Computed values

3C-GaP, O_P, charge 0, spin 1/2, about C3v symmetry, nucleus: P with 4 Ga at 2.36 to 2.38 Å, 8.03 Å from the atom with the most spin, mean of 6 alike
functional: r2SCAN on HSE06 geometries
remark: the isotropic part lacks core polarization
isotropic ³¹P hyperfine coupling a: 8.40 MHz
axial ³¹P hyperfine coupling b (A∥ = a + 2b): 0.81 MHz

NiAl(110) (clean surface), C atom (bonded to 2 H, N and C; one of 2 alike) of intact adsorbed HNEt2, areal coverage of 1.08 per square nanometer
functional: r2SCAN+rVV10
shortest bond length C-H: 1.09 Å
longest bond length C-H: 1.10 Å
bond length C-N: 1.48 Å
bond length C-C: 1.52 Å
height above the adsorbate-free surface's top heavy atom: 3.0 Å

single gas-phase pair of neutral P and La atoms, lowest electronic state found, relative to the separated-atom limit
functional: scalar-relativistic LDA
remark: not checked against measurements
interaction energy (1.2 Å apart): 67.54 eV
interaction energy (1.3 Å apart): 43.84 eV
interaction energy (1.4 Å apart): 27.36 eV
interaction energy (1.5 Å apart): 16.11 eV
interaction energy (1.6 Å apart): 8.610 eV
interaction energy (1.8 Å apart): 0.174 eV

V_O defect in the interface region of a-HfO2 on a-InGa3Zn2O8, 0.7 Å into the amorphous InGa3Zn2O8 from interface 1, total charge 0, reaction: the O vacancy + H2 → 2 H on its cations
functional: r2SCAN + transition-state theory with a kT/h prefactor
remark: one path at one site in one model; an end point may not be fully relaxed; more than one step, with one saddle converged; not checked against measurements
log10 of the zero-point-corrected forward rate per second (at 125 °C): -3.9
log10 of the zero-point-corrected forward rate per second (at 400 °C): 3.2

single gas-phase pair of neutral Ne and Ni atoms, lowest state found, head-on (180° c.m. scattering), c.m. energies
functional: scalar-relativistic MP2
remark: not checked against measurements; less sure, as one determinant describes the pair poorly
distance of closest approach (at 1 eV): 1.818 Å

clean ruthenium (0001) surface, reaction Ru(PhEt)(Et-chd) → Ru(PhEt)* + Et-chd* (Ru(PhEt)(Et-chd) = (1-ethyl-1,4-cyclohexadiene)(ethylbenzene)ruthenium) at a full inhibitor layer of trimethoxy(propyl)silane (bound by Si(nPr)(OMe)3 → SiC6H15O3* + ½ H2; 1.9 per nm²), 1.57 nm² surface unit cell, gas-phase pressure of 10 Pa
functional: transition-state theory on r2SCAN+rVV10
remark: not checked against measurements; a higher saddle may lie on the way; from a constrained structure, not a true saddle; the inhibitors move aside, over an unknown barrier; with estimated vibrations
Arrhenius activation energy of the reaction from the adsorbed state (250 °C): 2.62 eV
log10 of the prefactor of the reaction from the adsorbed state in s⁻¹ (250 °C): 15.0
log10 of the rate constant of the reaction from the adsorbed state in s⁻¹ (250 °C): -10.3
log10 of the forward rate per site in s⁻¹, ignoring the reverse reaction (250 °C): -18.1

In in place of one Si atom in the top plane of the Si-terminated tetragonal MoSi2(112) surface
functional: rev-vdW-DF2
height of In above the clean surface's top atoms: 0.58 Å
displacement of In from the lattice site: 0.63 Å
distance from In to the nearest Mo: 2.79 Å
distance from In to the nearest Si: 2.85 Å
Bader charge of In: 0.32 e
largest displacement of a host atom: 0.26 Å

a-HfO2 with an OH site density of 6.7 sites/nm², reaction O-[C3H9Si]* + Hf(MeCp)2Me(OMe) → O-Hf(MeCp)2(OMe)* + [C3H9Si]Me (Hf(MeCp)2Me(OMe) = methoxo(methyl)bis(methylcyclopentadienyl)hafnium) at a full inhibitor layer of (dimethylamino)trimethylsilane (bound by SiMe3(NMe2) + H* → SiC3H9* + C2H7N; 2.5 per nm²), 1.19 nm² surface unit cell, gas-phase pressure of 10 Pa
functional: transition-state theory on ωB97M-V//r2SCAN+rVV10
remark: not checked against measurements; a higher saddle may lie on the way; a spectator ligand has slipped on or left its metal; an unconfirmed saddle; one patch of a glass that a learned potential made; with estimated vibrations
log10 of the rate constant of the reaction from the adsorbed state in s⁻¹ (250 °C): -25.3

monoclinic ZrO2 (space group P2_1/c), S_O, at the O site with 3 Zr neighbors (average distance 2.09 Å), spin moment 0 μB in the +2 charge state and 1 μB in the +1 charge state
functional: r2SCAN + one-dimensional multiphonon theory with HSE06 coupling
remark: it has rearranged away from the named sites; one charge is never the lowest (negative U); the carrier changes its orbital on the way; from an extrapolated curve; other routes probably dominate; such values missed their lab check badly, and real capture can be far faster
direct multiphonon capture cross-section at 300 K (electron capture at charge +2): 1.2e-14 cm²

one Li atom on free-standing monolayer 1H-WS2 with two neighbouring S vacancies in the upper face, where it lands from above, in a periodic sheet of 79 atoms
functional: r2SCAN+rVV10
highest filled level relative to the vacuum (on the atom's side): -4.75 eV
lowest empty level relative to the vacuum (on the atom's side): -4.27 eV

cubic In2O3, V_In–Zn_In center, defect charge -1, S = 1/2, In positions (6 × O, d_avg = 2.18 Å) and (6 × O, d_avg = 2.19 Å), ~C1 point symmetry
functional: r2SCAN on HSE06 geometries
net spin on all the In atoms: -0.01 electrons
net spin on all the O atoms: 1.00 electrons
net spin on all the Zn atoms: 0.00 electrons

aqueous [NiI(H2O)5]⁺, octahedral, triplet
functional: ωB97M-V/SMD//B3LYP-D4 with no outer waters
Wiberg bond order from Ni to I: 0.30
lowest Wiberg bond order from Ni to water: 0.14
highest Wiberg bond order from Ni to water: 0.16

SiH4/α-Al2O3(0001) adsorption system, fluorinated surface with 15.3 bridging fluorine atoms/nm², molecular adsorption, coverage 0.73 nm⁻²
functional: RPA@PBEsol//r2SCAN+rVV10
remark: not checked against measurements
adsorption energy (negative if bound): -0.10 eV

silicon (001)-2x1 passivated with chlorine except at the sites involved, reaction SnH4(g) → SnH3* + H* (dissociative adsorption) at the two atoms of one dimer (bare Si and bare Si), in-plane supercell area of 2.36 nm²
functional: HSE06-D3(BJ)//r2SCAN+rVV10 with a ωB97M-V cluster correction
remark: not checked against measurements
adsorption energy before reaction (negative if bound): -0.96 eV
reaction energy (from the separated reactants to the product): -2.82 eV

hydroxylated anatase-phase TiO2 (001), terminal OH site density 4.7 per nm², reaction O-H* + (O)2TiCl2* → (O)3TiCl* + HCl (later ligand exchange; following O-H* + TiCl4 → O-TiCl3* + HCl and then O-H* + O-TiCl3* → (O)2TiCl2* + HCl; the grafted Ti is bonded to two O of the surface), A = 1.28 nm² per surface cell
functional: HSE06-D3(BJ)//r2SCAN+rVV10
remark: r2SCAN+rVV10 missed its lab check on barriers; may be largely strain
activation barrier: 1.22 eV
reverse barrier (from an intermediate): 0.54 eV

Si44N62H26 model of a-SiN:H with 20% hydrogen content, reaction Si-H + H2S → Si-SH + H2 of one molecule with one Si-H bond, at one 1.48 Å bond picked as typical, with the attacked Si bonded to 2 H and 2 N, and the leaving H to 1 Si, at the transition state
functional: r2SCAN+rVV10
remark: the glass is a bond-switching model; other bonds change too
Bader charge of the attacked Si: 2.88 e
Bader charge of the leaving H: -0.24 e
Bader charge of the molecule's S: -0.57 e
Bader charge of the transferred H: 0.10 e

H interstitial in a TiN(001)/monoclinic HfO2(010)/TiN(001) stack containing 7.5 additional O per nm², d = 2.1 Å from the electrode's outermost plane, interface 1, 9.4×10¹³ cm^-2
functional: r2SCAN
remark: one site in one model; not checked against measurements
formation energy at the electrode's Fermi level (against H2 molecules): -0.40 eV

single-atom Ni on a suspended graphene sheet with a 4O-substituted divacancy rim
functional: RPBE on r2SCAN+rVV10 geometries
remark: the same calculation in r2SCAN+rVV10 missed its lab check
binding energy (at its deepest site, against the free atom, positive if bound): 1.08 eV
energy relative to an adatom on the pristine sheet (at its deepest site): -0.32 eV

clean copper (111) surface, reaction [C5H4N]* + Ru(tmm)(CO)3 → [C5H4N]Ru(tmm)(CO)2* + CO (Ru(tmm)(CO)3 = tricarbonyl(trimethylenemethane)ruthenium) at a full inhibitor layer of pyridine (bound by pyridine → C5H4N* + ½ H2; 4.7 per nm²), A = 1.48 nm² per cell
functional: rev-vdW-DF2//r2SCAN+rVV10
remark: not checked against measurements; from a constrained structure, not a true saddle
transition-state energy (relative to the separated reactants): 2.85 eV
activation barrier (from the adsorbed state): 3.28 eV

Si2N2O (space group Cmc2_1), V_N, total magnetic moment 1 μB for q = 0 and 0 μB for q = -1
functional: DD-r2SCAN
remark: the same atoms are lower as another defect; such values missed their lab check
vertical emission energy if radiative (electron capture at charge 0): 2.01 eV
vertical photoionization energy (electron release from charge -1): 4.74 eV
vertical emission energy if radiative (hole capture at charge -1): 3.31 eV
vertical photoionization energy (hole release from charge 0): 6.04 eV

WSi2 (tungsten silicide) (space group I4/mmm), In diffusing by the vacancy mechanism, Si-site substitutional–vacancy pair, vacancy also on the Si site
functional: optB86b-vdW on r2SCAN geometries
remark: the same calculation in r2SCAN missed its lab check; may not be converged with the cell's size
activation energy of diffusion at a fixed vacancy concentration: 0.61 eV

polar orthorhombic (Pca21) ZrO2 with Al on 6.25% of the cation sites and Ta on 6.25% of the cation sites, stress-free, one quasi-random Zr28Al2Ta2O64 cell, single domain, axis 1 the long one and 3 along the polarization as counted from fluorite
functional: PBEsol
remark: not checked against measurements
elastic constant C44: 77 GPa
elastic constant C55: 70 GPa
elastic constant C66: 107 GPa

one Ir atom adsorbed on the Ta(110) slab with an applied equibiaxial tensile strain of 1.5%
functional: r2SCAN+rVV10
remark: this method missed its lab check on metal adatoms
adsorption energy from the free atom (negative if bound): -8.441 eV

Rh (space group Fm-3m)
functional: PBEsol + non-self-consistent spin-orbit coupling on rescaled r2SCAN geometries
remark: not checked against measurements
bulk ballistic conductance per area at 300 K (along [1-21]): 2.28 ×10¹⁵ S/m²

single gas-phase pair of neutral Cl and V atoms, lowest-lying state found, unrestricted orbitals
functional: scalar-relativistic r2SCAN
expectation value of S² (1.8 Å apart): 6.02
expectation value of S² (2 Å apart): 6.02

gaseous GeH(NHMe2), name: (dimethylamine)hydridogermanium
functional: ωB97M-V//ωB97X-D3(BJ)
remark: not checked against measurements
adiabatic ionization energy: 5.99 eV

cyclo[CH2CH2CH2CH2CH2CH2CH2CH2] adsorbed on Si-terminated PtSi(011) (axes b < a < c)
functional: optB88-vdW//rev-vdW-DF2
remark: the same calculation in rev-vdW-DF2 missed its lab check
adsorption energy (negative if bound): -0.74 eV
formation energy (against CH4(g) and H2(g)): 4.73 eV

rutile TiO2 with 2 Sb for Ti and 2 N for O in 8 formula units, lowest arrangement found, stress-free, space group Imm2, the ideal rutile cell's axes a ≤ b
functional: LDA
remark: not checked against measurements; functionals disagree on whether it's polar; undoped rutile TiO2 comes out much too soft; includes local shifts around the defects
mean polar displacement of Ti along a: 0.000 Å
mean polar displacement of Ti along b: 0.000 Å
mean polar displacement of Ti along c: 0.039 Å

CH2OH on Co(0001)
functional: rev-vdW-DF2
net Bader charge on the adsorbate: -0.30 e
work function change on adsorption (one adsorbate per 0.85 nm²): -0.62 eV
highest harmonic wavenumber of the adsorbate: 3543 cm-1

Ru-Al compound RuAl (space group Pm-3m), free-standing 0.63 nm thick (110) film, 3-atomic-layer slab, ordered O adsorption on the top side at a coverage of 7.9 × 10¹⁴ atoms/cm², conduction along [1-10] at 300 K
functional: PBEsol on rescaled r2SCAN geometries
remark: not checked against measurements; functionals differ widely on its moments
ballistic conductance per width: 6.70 G₀/nm
ballistic conductance per cross-sectional area: 0.823 ×10¹⁵ S/m²
ratio to the bulk's ballistic conductance per area: 0.600
ratio to the bulk's conductivity (at the same constant relaxation time): 0.334
ratio to the clean film's ballistic conductance (along the same crystal direction): 0.902

TiRuSi (titanium ruthenium silicide) (space group Pnma), r2SCAN-optimized geometry with lattice parameters b < a < c
functional: r2SCAN with spin–orbit coupling + Boltzmann transport with a constant mean free path
remark: the same calculation in r2SCAN missed its lab check; the mean Hall coefficient's sign depends on the scattering that is assumed
ordinary weak-field Hall coefficient at 295 K (negative if electron-like) (field along a): 7.79 ×10⁻¹⁰ m³/C
ordinary weak-field Hall coefficient at 295 K (negative if electron-like) (field along b): -19.1 ×10⁻¹⁰ m³/C
ordinary weak-field Hall coefficient at 295 K (negative if electron-like) (field along c): -21.9 ×10⁻¹⁰ m³/C
ordinary weak-field Hall coefficient at 295 K (negative if electron-like) (averaged over directions): -11.0 ×10⁻¹⁰ m³/C

amorphous In-Ga-Zn-O (In:Ga:Zn = 1:2:1), O atom (bonded to 1 In and 2 Ga; 3.16 Å from the defect) at interstitial H (charge +1; as a hydroxyl; nearest metals Zn at 2.3 Å, Ga at 2.5 Å, In at 2.7 Å, Zn at 2.8 Å and Ga at 3.0 Å)
functional: r2SCAN
remark: such values missed their lab check; a learned potential made the glass; includes a lasting rearrangement of the glass
quadrupole coupling C_Q of ¹⁷O: 6.13 MHz
field-gradient asymmetry η: 0.17